Calculated properties

r²SCAN+rVV10 run on O(2×1)/Mo(110) with threefold-hollow adsorption at θ_O = 0.5, surface Mo atom (bonded to O and 10 Mo, and to C of the adsorbate; 1.0 Å below the adsorbate-free surface's top heavy atom) beside intact adsorbed W(CO)6, θ = 0.89 nm⁻² (remark: at best metastable, as a reacted form is lower) finished: bond length Mo-O = 2.11 Å, shortest bond length Mo-Mo = 2.64 Å, longest bond length Mo-Mo = 3.31 Å, bond length Mo-C (to the adsorbate) = 2.04 Å
r²SCAN+rVV10 run on bare CoSi2(111), ending in a Si-Co-Si trilayer, Mo atom (bonded to 2 O and 2 Cl, and to 3 Co and 2 Si of the surface) of intact adsorbed MoO2Cl2, coverage 0.91 per nm² (remark: partly dissociated, with a bond stretched by over 18%) finished: bond length Mo-O = 2.04 Å, shortest bond length Mo-Cl = 2.34 Å, longest bond length Mo-Cl = 2.78 Å, shortest bond length Mo-Co (to the surface) = 2.51 Å, longest bond length Mo-Co (to the surface) = 2.64 Å, shortest bond length Mo-Si (to the surface) = 2.53 Å
r²SCAN+rVV10 run on hydroxylated α-cristobalite SiO₂(101) (single silanols, 4.9 OH/nm²), Mo atom (in Cl3HMoO; bonded to O and 3 Cl, and to O of the surface) of the adsorbed product of the step O-MoCl4* + H2O → O-MoCl3(OH)* + HCl (earlier: MoCl5 binds at O-H and loses Cl as HCl), θ = 0.61 nm⁻² (remark: the product may have lower forms) finished: bond length Mo-O = 1.86 Å, shortest bond length Mo-Cl = 2.26 Å, longest bond length Mo-Cl = 2.42 Å, bond length Mo-O (to the surface) = 1.80 Å, height above the adsorbate-free surface's top heavy atom = 1.4 Å
r²SCAN+rVV10 run on hydroxyl-covered (0001) face of alpha-Al₂O₃ bearing 15.3 bridged OH groups per square nanometre, Mo atom (in Cl3MoO; bonded to O and 3 Cl, and to 3 O of the surface) of the adsorbed product of the step O-H* + MoOCl4 → O-MoOCl3* + HCl, θ = 0.73 nm⁻² (remark: the product may have lower forms) finished: bond length Mo-O = 1.67 Å, shortest bond length Mo-Cl = 2.41 Å, longest bond length Mo-Cl = 2.45 Å, shortest bond length Mo-O (to the surface) = 1.88 Å, longest bond length Mo-O (to the surface) = 2.32 Å, height above the adsorbate-free surface's top heavy atom = 1.6 Å